Calculated properties

crystal & system & method & remark & mean d(M–OH) for surface OH bonded to 4 cations [Å] & mean Bader charge of surface μ_4-OH [e] \\
\hline
freestanding ZnO thin film with (110) surfaces and 10 cation layers derived from the Fm-3m rocksalt structure & 3 adsorbed H2O per face in a 2×2 cell (51 Å²) & r²SCAN+rVV10 & not checked against measurements & 2.16 & -0.68 \\